| formula | symmetry | method | ΔEf [eV/atom] |
|---|---|---|---|
| Ce2SnBr8 | C2/m | r2SCAN+rVV10 | -1.8 |
| Mg5NiPt6 | Immm | r2SCAN | -0.8 |